NaZr$_{4}$C$_{2}$O$_{4}$ (P2/m) was studied in r²SCAN, where its shear modulus equals 63 GPa and its elastic modulus (E) equals 155 GPa.
Within r²SCAN, Sr2Cu3NbO6 (P63/mcm) is found to have a calculated band gap of 1.75 eV.
Within r2SCAN+rVV10, RbKCuP (Pnma) is found to have a net magnetic moment μ of 0.00 μ_B/atom.
Within r²SCAN, TaW$_{8}$ (P$\bar{3}$m1) is found to have a density of 18.94 g cm⁻³, a formation energy ΔE$_{cp}$ relative to the most competing phases of 0 meV atom⁻¹, an E$_{coh}$ of 8.02 eV per atom and a N(E$_{F}$) of 0.34 per eV per atom.